Simulation summary

1. scheelite-type hafnium germanate, neutral missing O atom, calculated in a cell of 24 atoms: DFT-PBE calculated maximum bandgap in the neighbourhood of the Fermi energy 2.758 eV, calculated energy separation between the highest filled and lowest empty states 2.758 eV
2. NiFe in C2/m, (100) surface, 16.2 Å film: MEAM (force field) specific surface energy 1.94 J m⁻²